{"formula": "orthorhombic Li2VO2N", "sg": "C222_1", "xc": "r2SCAN+rVV10", "computed minimum direct band gap [eV]": 2.48}
{"formula": "rhombohedral SnAsI", "sg": "R3m", "xc": "HSE06+D3", "computed minimum direct band gap [eV]": 1.50, "D_calc [g/cc]": 5.49, "energy above the convex hull of competing phases [meV per atom]": 136}